Calculated properties

Formula, Symmetry, System, Functional, Remark, Result
gas-phase dissociative electron attachment e⁻ + AlMe2(StBu) → AlMe(StBu)⁻ + CH3, -, -, CCSD(T)//ωB97X-D3(BJ), not checked against measurements, thermochemical threshold E_th(0 K) 1.99 eV
OH-terminated anatase TiO₂(001) with 4.7 terminal OH groups per nm², -, "reaction O-H* + SiH2Cl2 → O-SiH2Cl* + HCl (first ligand exchange), 1.28 nm² supercell", r2SCAN+rVV10, other bonds change too, zero-point energy correction to the reaction energy from the separated reactants to the separated products -0.08 eV
zinc blende gallium(III) arsenide, "F4̄3m, cubic", "Cᵢ defect, total magnetization (μB): 1 for q = +1, 2 for q = 0, metastable minimum for q = +1", DD-r2SCAN, "the spin is unsure; such barriers missed their lab check, and real ones can be far lower", classical electron capture barrier at charge +1 from the configuration coordinate diagram 1.31 eV; Marcus barrier for electron capture in charge state +1 1.95 eV; Marcus barrier for hole capture in charge state 0 0.00 eV
extra Y atom in amorphous SiOₓ with x = 1.5, -, averaged over the lowest-energy site in each cell, PBEsol on r2SCAN geometries, not checked against measurements; the glass is a bond-switching model, trap level E_t − E_v (+3/+1) 0.08 eV; trap level E_t − E_v (+1/0) 1.80 eV
amorphous phase of In-Ga-Zn-O with 1:3:2 cation stoichiometry, -, "O atom (bonded to 3 Ga; 3.76 Å from the defect) at interstitial H (charge +1; as a hydroxyl; nearest metals Ga at 2.4 Å, Zn at 2.6 Å, Ga at 2.7 Å, Ga at 2.9 Å and Zn at 3.0 Å)", HSE06 on r2SCAN geometries, such values missed their lab check; a learned potential made the glass, oxygen-17 quadrupolar coupling C_Q 4.85 MHz
(2×1)-reconstructed Si₀.₅Ge₀.₅(100) surface with each dimer atom terminated by one chlorine atom, -, "etch step (*Ge)2SiCl2 → the surface without it + SiCl2(g) (SiCl2 leaving; once the site has reacted with 1 Cl2), at the Si that starts bonded to Cl at 2.03, Cl at 2.09, Ge at 2.37 and Ge at 2.43 Å, whose 2.37 Å bond breaks, whose 2.43 Å bond breaks, 1.22 nm² cell", r2SCAN+rVV10, includes the strain of a crowded layer; one random arrangement of the alloy, ZPVE correction to the reaction energy with the products desorbed and separated -0.09 eV
"hydroxylated α-Al2O3(0001), with 15.3 bridging OH per nm²", -, "surface O atom (bonded to 2 Al, and to Al of the adsorbate; level with the adsorbate-free surface's top heavy atom; one of 2 alike) beside the adsorbed product of the step O-H* + O-AlBr2* → (O)2AlBr* + HBr (earlier: AlBr3 monomer binds at O-H and loses Br as HBr), coverage 0.73 per nm²", r2SCAN ΔSCF on r2SCAN+rVV10 geometries, "its lab check passed, but had no case like this; the product may have lower forms", "O 1s core ionization energy (relative to the vacuum level of the surface with no adsorbate, calibrated using one experimental peak) 534.12 eV; ΔE_B(O 1s) relative to the substrate line -0.12 eV; initial-state O 1s chemical shift referenced to the substrate signal -0.54 eV; final-state term of ΔE_B(O 1s) relative to the substrate peak 0.42 eV"
Ti substituting for Al at the Σ11 (113)[1-10] symmetric tilt grain boundary in L12 Al3Sc, -, one solute atom per 1.11 nm², PBEsol, not checked against measurements, "Rice-Wang change in work of separation per solute atom, solute at its most stable site on either fracture surface (negative if embrittling) 0.14 eV"
the gas-phase insertion IrCl3 + SiF2 → Ir(SiClF2)Cl2, -, -, ωB97X-D3(BJ), -, molar reaction entropy Δ_rS at T = 298 K and p = 1 bar -165.6 J/(mol K); ΔZPE of reaction 8.5 kJ/mol
hexagonal NbB₂ (niobium diboride), "P6/mmm, hexagonal", "Os diffusion via vacancies, substitutional on the Nb site, paired with V_Nb", r2SCAN, -, Bader charge on Os at the saddle point -0.26 e; transition-state osmium magnetic moment 0 Bohr magnetons; saddle-point relaxation volume 3.0 Å3; closest Os-B contact in the saddle-point configuration 2.13 Å; closest Os-Nb contact in the saddle-point configuration 2.63 Å
"diamond(111), with one H on each top C atom", -, "gain peak (mostly the antisymmetric C-H stretch of CH3 bonded to N; the higher in wavenumber of 2 such) in the infrared difference spectrum (after less before, reacting groups only, field normal to the surface, 20 cm-1 line width) of the step C-H* + Hf(NMe2)4 → C-Hf(NMe2)3* + HNMe2, 0.9 nm² cell", r2SCAN+rVV10, not checked against measurements; the product may have lower forms, ΔI_IR gained per cell (equal-height single line) 10 km/mol
amorphous InGaZnO4 of low density (5.24 g/cm³), -, "In atom (neighbours O at 2.12, 2.12, 2.15, 2.16 and 2.23 Å; nearest metal Zn at 3.19 Å; 3.91 Å from the defect) at an O vacancy with one H 3.8 Å away (charge 0; as H on metal; the missing O was bonded to 1 In and 2 Zn; the metals nearest to the vacant site are Zn at 1.8 Å, In at 1.9 Å, Zn at 2.1 Å, Zn at 2.5 Å and Zn at 3.2 Å)", HSE06 on r2SCAN geometries, not checked against measurements; a learned potential made the glass; this method's Ga and In couplings were 30 to 70% too small in two measured radicals; the isotropic part lacks core polarization; this form is never the stable one in HSE06, A_iso(¹¹⁵In) 62.4 MHz; smallest-magnitude principal value of the ¹¹⁵In hyperfine tensor 60.4 MHz; principal hyperfine parameter A_ii of ¹¹⁵In (second largest in magnitude) 60.6 MHz; principal value of A(¹¹⁵In) with the largest magnitude 66.1 MHz
"HfO₂:Y,H (P21/c monoclinic) with 6.25% cation-site Y and 3.12% anion-site H", -, "zero stress, one Hf₃₀Y₂O₆₂H₂ special quasirandom structure (SQS)", r2SCAN, -, average clamped static dielectric constant 17.3; lowest eigenvalue of the clamped static dielectric tensor 14.5; middle principal static relative permittivity at fixed strain 17.9; largest principal static relative permittivity ε^S 19.4
gaseous SiMe3(Me-amd), -, "name: (N,N'-dimethylacetamidinato)trimethylsilane", binary-encounter-Bethe (BEB) theory on G0W0 levels//ωB97X-D3(BJ), this method missed its lab check, peak electron-impact TICS 29.4 Å²
reaction Ir(CH2CHCHCH2)(Cp)* → Ir(CH2CHCHCH2)* + (Cp)* on Ir(211) precovered with 7.7 NH per nm², -, supercell area of 1.82 nm², harmonic transition-state theory on RPBE//rev-vdW-DF2, "may be too fast, as any rise to the separated fragments isn't counted; the reactant is unbound in this method, so this means little", log10 of the forward rate constant in s⁻¹ at 200 °C -9.3; log10 of the forward rate constant in s⁻¹ at 300 °C -5.6; log10 of the forward rate constant in s⁻¹ at 400 °C -3.0
beta-gallium(III) oxide, -, "Mg_Ga-Sn_Ga pair, charge +1, spin 1/2, on the Ga site with 6 O at a mean 2.00 Å and the Ga site with 6 O at a mean 2.00 Å, about C1 symmetry, nucleus: O with 3 Ga at 1.84 to 1.96 Å, 3.03 Å from the atom with the most spin", HSE06, -, "isotropic part of the ¹⁷O hyperfine tensor -4.17 MHz; axial component of the ¹⁷O hyperfine tensor, (A∥ − A_iso)/2 -4.22 MHz; ¹⁷O nuclear quadrupole coupling e²Qq/h 4.71 MHz; asymmetry parameter of the electric-field-gradient (EFG) tensor 0.44; net spin within the atom's Voronoi cell 0.022 electrons; site-projected net spin of s character (PAW sphere) 0.001 electrons"
a single Sb adatom at an A step (with a square microfacet) of Re(0001), -, -, r2SCAN+rVV10, -, distance to the closest Re atom at the foot of the step 2.81 Å; Bader partial charge at the base of the step -0.10 e; magnitude of the Hirshfeld-partitioned spin moment at the step foot 0.00 Bohr magnetons
one N atom replacing one O atom in amorphous Ga-Zn oxide (Ga:Zn atomic ratio 1:1), -, "at an O site with original bond lengths of 1.85 and 1.89 Å (Ga–O) and 1.97 Å (Zn–O), E_F at the CBM, relative to ½N₂ and ½O₂", HISS, "a learned potential made the glass; not checked against measurements, and a related check on crystals missed; one site in one model; includes a lasting rearrangement of the glass", formation energy at charge -1 2.89 eV
"Si(OH)₃-Si(SiH₃)(GeH₃)₂ as a SiGe cluster model, Si-Si bond oxidized by HO₂⁻(aq)", -, "with 3 extra water molecules treated explicitly, 1 mol L⁻¹ etchant, oxidation via a multistep mechanism", r2SCAN-D4/SMD//B3LYP-D4, this method missed its lab check, "ΔG_RC relative to isolated reactants (T = 25 °C) -24.9 kJ/mol; free energy of TS1 (Si–O formation with H transfer) relative to the isolated reactants at 25 °C 17.9 kJ/mol; Gibbs energy of the addition intermediate at 25 °C measured from the isolated reactants -10.2 kJ/mol; relative Gibbs energy of TS2 at 25 °C (forming Si-O, breaking Si-Si and O-O, transferring H, separated reactants = 0) -18.2 kJ/mol; G_rel of the product complex (25 °C, reference: infinitely separated reactants) -521.9 kJ/mol"
PbZrO3, Pbam, Ru on Zr's site, r2SCAN, -, "nearest-neighbour distance d_NN of Ru (neighbour: O), charge +1 1.93 Å; Δr(Ru) from the lattice site, q = +1 0.06 Å; nearest-neighbour distance d_NN of Ru (neighbour: O), charge 0 1.94 Å; Δr(Ru) from the lattice site, q = 0 0.06 Å; nearest-neighbour distance d_NN of Ru (neighbour: O), charge -1 2.05 Å; Δr(Ru) from the lattice site, q = -1 0.07 Å"
"Ge(110) with a full layer of H, one on each top Ge atom", -, "etch step Br2(g) → Br (held as an anion, near the surface but with no covalent bond to it) + Br (on the site's own Ge and its neighbour Ge), with the surface's Ge-Ge parted (the first reaction of Br2 near the Ge-Ge back bond of (*Ge)(*GeH)2GeBr), 1.36 nm² supercell", transition-state theory on HSE06-D3(BJ)//r2SCAN+rVV10, r2SCAN+rVV10 missed its lab check on barriers; a lower path may exist; another bond may react more easily, "common logarithm of the reaction frequency per free site in s⁻¹ at 25 °C, gas supplied at 1 Torr -7.2; common logarithm of the reaction frequency per free site in s⁻¹ at 250 °C, gas supplied at 1 Torr -3.2; common logarithm of the reaction frequency per free site in s⁻¹ at 600 °C, gas supplied at 1 Torr -1.0; log10 of the rate constant (s⁻¹) from the adsorbed state at 25 °C -3.0; log10 of the rate constant (s⁻¹) from the adsorbed state at 250 °C 3.6; log10 of the rate constant (s⁻¹) from the adsorbed state at 600 °C 7.1"
hexagonal SiC (silicon carbide), "P6₃mc, hexagonal", "C substituting for Si at the C-core vacancy-type Frank partial dislocation, 4H polytype, b = 1/4[0001], line direction ⟨11-20⟩, fault plane (0001), lowest-energy core found, one defect every 12.3 Å along the line", HSE06 on r2SCAN geometries, the same calculation in r2SCAN missed its lab check in Si, "segregation energy to the dislocation for charge state 0, sign chosen so that positive means attraction 2.03 eV"
InAl3P4, P-43m, "B on Al's site, an ordered alloy", HSE06, -, only stable charge state q 0.00 e
"a-Si₂N₂O slab carrying 1.7 NH₂, 3.4 OH and 3.4 NH per nm² of surface", -, "etch step (*NH)(*O)Si(OH)2 + H2O(g) + H2O(g) → (*NH)Si(OH)3 + *OH + H2O(g) (H2O breaking the Si-O back bond, with a second H2O as the proton's relay; once the site has reacted with 1 H2O), four-coordinate Si site, Si-O = 1.62/1.63/1.66 Å and Si-N = 1.71 Å in the initial state, 1.66 Å bond dissociates, 1.18 nm² periodic cell", HSE06-D3(BJ)//r2SCAN+rVV10, "r2SCAN+rVV10 missed its lab check on barriers; a higher saddle may lie on the way; its edge-sharing tetrahedra may be unusually reactive; one patch of a glass that a learned potential made; one site of one small amorphous model; the saddle covers only a later part of the step; the surface is metastable, as it has a lower form", reaction barrier measured from the adsorbed initial state 2.46 eV; transition-state energy minus the sum of the isolated reactant energies 0.95 eV
wurtzite aluminum nitride, -, "Ir_Al defect, net spin moment: 3 μB for charge -1, 2 μB for charge -2", r2SCAN + one-dimensional multiphonon theory with HSE06 coupling, "from an extrapolated curve; such values missed their lab check badly, and real capture can be far faster", electron capture cross section by direct multiphonon emission at 300 K for the defect in charge state -1 5.2e-17 cm²
amorphous HfO2 with 6.7 F per nm², -, "surface F atom (bonded to 2 Hf; 1.6 Å below the adsorbate-free surface's top heavy atom) beside intact adsorbed WF6, coverage 0.84 per nm²", r2SCAN ΔSCF on r2SCAN+rVV10 geometries, "its lab check passed, but had no case like this; one small patch, and a learned potential made the glass; the surface is metastable, as it has a lower form; a bond of the surface opens", "F 1s core ionization energy (relative to the vacuum level of the surface with no adsorbate, calibrated using one experimental peak) 690.99 eV"
interstitial H in amorphous In-Ga oxide (In:Ga = 1:2), -, 180-atom sample no. 1, DD-PBE0 + transition-state theory with r2SCAN prefactors, "a learned potential made the glass; the activation energy is too high, to judge by measurements", "activation energy for defect diffusion (charge +1, 100–400 °C) 1.28 eV; Arrhenius pre-exponential of the diffusivity as log10(D_0 in cm²/s), q = +1, T = 100–400 °C -2.0"
H loss from adsorbed CH₃CH₂OH to give CH₃CHOH* and H* on Ru(0001) after preadsorption of 1.9 C5H5 per nm², -, supercell area of 1.59 nm², RPBE//rev-vdW-DF2, "the reactant is unbound in this method, so this means little", transition-state energy relative to the adsorbed reactant 0.89 eV
BN, F-43m, "C on B's site next to Mg on B's site, charge +1, spin 1/2, about Cs symmetry, nucleus: Mg with 4 N at 1.83 to 1.85 Å, part of the defect, 1.85 Å from the atom with the most spin", HSE06, -, ²⁵Mg quadrupolar coupling constant C_Q 13.0 MHz; asymmetry parameter of the electric-field-gradient (EFG) tensor 0.40; net spin within the atom's Voronoi cell 0.028 electrons; site-projected net spin of s character (PAW sphere) -0.003 electrons; net p-electron spin within the atom's projector augmented-wave sphere 0.018 electrons; atomic d spin population ρ_d (PAW sphere) 0.010 electrons
H-covered Ge(001)-2×1, -, "reaction Ge2H6(g) + H* → GeH3* + GeH4(g) (exchange with a surface group; the molecule's Ge atom gives one of its own H atoms to the leaving group, and takes the surface's) at a surface Sn atom next to Ge, 2.56 nm² cell", transition-state theory on ωB97M-V//r2SCAN+rVV10 with a CCSD(T) cluster correction, not checked against measurements; a lower path may exist, "log10 of the number of barrier crossings per second per free site from the gas at 1 Torr, 300 °C -9.0; log10 of the number of barrier crossings per second per free site from the gas at 1 Torr, 400 °C -7.2; log10 of the number of barrier crossings per second per free site from the gas at 1 Torr, 500 °C -5.8; log10 of the rate constant in s⁻¹ from the adsorbed state at 300 °C -1.6; log10 of the rate constant in s⁻¹ from the adsorbed state at 400 °C 0.7; log10 of the rate constant in s⁻¹ from the adsorbed state at 500 °C 2.4"
amorphous Ga-Zn oxide (Ga:Zn = 1:2), -, "Ga atom (bonded to 4 O; 3.54 Å from the defect) at an O vacancy holding one H (charge +1; as H on metal; the missing O was bonded to 1 Ga and 3 Zn; nearest metals Zn at 1.8 Å, Zn at 1.9 Å, Zn at 2.8 Å, Ga at 3.0 Å and Zn at 3.2 Å)", r2SCAN, such values missed their lab check; a learned potential made the glass; includes a lasting rearrangement of the glass, C_Q(⁷¹Ga) 8.9 MHz; EFG tensor asymmetry 0.88
ZB indium(III) phosphide, -, "substitutional vanadium on the In site, ground-state configuration in each charge state", r2SCAN, -, "relaxation volume ΔV_rel of the 0 charge state -10.7 Å3; slope of the defect formation energy versus biaxial strain in the (001) plane (tensile positive) for charge state 0 41 meV/%; strain derivative of the defect formation energy under uniaxial tension along [110], charge state 0 21 meV/%"